Simulation summary

Formula  Case  Method  C-H bond length in the transition state (breaking bond) [Å]  ν_imag of the transition state (magnitude, slab frozen) [cm^-1]  Transition-state net Bader charge of the adsorbate [e]  ZPVE correction to the forward barrier height [eV]
CH3C(CH)C(CH)CH3(ads) → CH3C(C)C(CH)CH3(ads) + H(ads) on RuAl(110) with mixed Al/Ru termination  -  rev-vdW-DF2  1.52  745  -1.35  -0.10
dissociation of adsorbed CH3CH(CH3)OH into adsorbed CH3CH(CH2)OH and H on (CH3)3CN-precovered Mo(110) (2.9 (CH3)3CN per nm²)  A = 1.75 nm²  rev-vdW-DF2  1.50  1036  -0.40  -0.14
reaction Sc(Me-amd)3* → Sc(CH3NC(CH3)NCH2)(Me-amd)2* + H* on Al/Sc-terminated Al3Sc(111) precovered with 3.4 C2H5 per nm²  2.03 nm² cell, Me-amd: N,N'-dimethylacetamidinate  rev-vdW-DF2  1.65  937  -1.30  -0.21
surface decomposition of C2H5* to CH3CH* + H* on the Al termination of Ni2Al3(10-11)  -  rev-vdW-DF2  1.72  1145  -1.51  -0.17